Simulation summary

r2SCAN meta-GGA gives hexagonal diamond Si (space group P6$_{3}$/mmc) a harmonic mean of the directional hole effective masses of 0.264 m_e. Measurements on Si (phase not stated) find a hole mass of 0.16 m_e (smallest effective mass).